DFT results

When Al4As4CdS (R3m) (biaxially strained by +0.5% in the (10-10) plane) is calculated with r²SCAN, the atomic volume is 23.4 A^3/atom.
We ran MACE-MPA-0+D3(BJ) (machine-learned potential) on Hf2ThO3I6 (Cm) and found that its compression modulus is 36 GPa.
We ran r2SCAN+rVV10 on Mg2LaBiO6 (R-3) and found that its me* is 0.59 m_e.
We ran DFT-LDA on As2CdK4 (R-3m) and found that its E_f is -0.43 eV per atom.
When InCl2Br (C2/m) is calculated with MS0 (remark: doubtful: it includes the strain energy of another functional's geometry), the E_f is -1.12 eV per atom.
When Mo3V (Fm-3m) (constrained to the NbMo3 lattice) is calculated with GGA-PBEsol, the electron-phonon resistivity at 300 K is 6.2 uOhm cm.
When GePb (P3m1) is calculated with GGA-PBEsol (remark: without LO-TO splitting), the maximum zone-center phonon frequency (no LO-TO splitting) is 225 cm⁻¹.
We ran vdW-DF3-opt1 on BeCd3S2Te2 (Cm) and found that its E_f is -0.54 eV per atom.
We ran GGA-PBEsol on AgCo4 (Immm) and found that its total magnetic moment per atom is 1.32 μ_B/atom.
We ran HISS+SOC on BaO2 (Fm-3m) (remark: doubtful: it includes the strain energy of another functional's geometry) and found that its total-energy difference E − E_I4/mmm is 1694 meV per atom.
We ran r²SCAN on B6Mo2Nb3W (C2) and found that its average distance from the Nb site to its 7 nearest neighbors is 2.401 angstrom.
We ran r²SCAN on Cu4InMg (F-43m) and found that its density of states within about 0.2 eV of the Fermi energy is 0.439 states/eV per atom, its direction-averaged ωp is 6.913 eV and its product of resistivity and electron mean free path, averaged over directions is 8.593 10⁻¹⁶ Ω m².
We ran r2SCAN+rVV10 on AlGaN2Y6 (Fm-3m) and found that its density of states within about 0.4 eV of the Fermi energy is 0.372 states/eV per atom and its mixing energy relative to Y3GaN and Y3AlN in the Pm-3m structure is 0.255 meV per atom.
We ran GGA-PBEsol on Ga2O6Sr3 (I4/mmm) (remark: without LO-TO splitting) and found that its maximum zone-center phonon frequency (no LO-TO splitting) is 636 cm⁻¹.
When Ba3Hf2S2Se6Sr (C2) is calculated with r²SCAN, the me* is 1.19 m_e.
We ran r2SCAN+D3(BJ)-ATM on AlNaP2S5Se (P1) and found that its atomic volume is 21.5 A^3/atom.